Calculated properties

[LAK] rhombohedral ZnSiO3 in #160, In-on-Zn substitution, 1 out of 7 (remark: doubtful: it includes the strain energy of another functional's geometry): energy of substitution = 1.69 eV
[r2SCAN+rVV10] trigonal Y2CN2O2 (11-20) surface in #164, 3.7 Å thick film: EA = 1.49 eV